Simulation summary

With AM05, we obtain for intermetallic Sr4MgAg in P4/mmm a density of states within about 0.2 eV of the Fermi level of 1.027 states/eV per atom. Calculations on Eu2Cu2SiGe in P-6m2 with PBEsol yield a magnetic moment of 2.2 μB per atom. With r2SCAN, we obtain for Au6Sb3TeSe2 in Cm a density of states within about 0.4 eV of the Fermi level of 0.380 states/eV per atom, a highest zone-centre vibration of the computed cell of 151.9 cm⁻¹ and an energy of mixing from Au2SbTe and Au2SbSe in the R3m structure of 3.013 meV/atom. Calculations on Sr3CaAu4P4 in C2/m with PBEsol yield a transverse speed of sound in a polycrystal of 2.257 km/s and an elastic Debye temperature of 267.3 K.